Calculated properties

1. bare wurtzite ZnO(10-10), surface Zn atom (bonded to 3 O, and to N of the adsorbate; 0.1 Å above the adsorbate-free surface's top heavy atom; one of 2 alike) beside the adsorbed product of the step Zr(NMe2)4 → Zr(NMe2)3* + NMe2*, coverage 0.75 per nm²: r2SCAN ΔSCF on r2SCAN+rVV10 geometries (remark: its lab check passed, but had no case like this; the product may have lower forms) Zn 2p3/2 CLS relative to the substrate component -0.03 eV, ΔBE_initial(Zn 2p3/2) vs. substrate peak 0.00 eV, final-state contribution to the Zn 2p3/2 core-level shift relative to the substrate peak -0.03 eV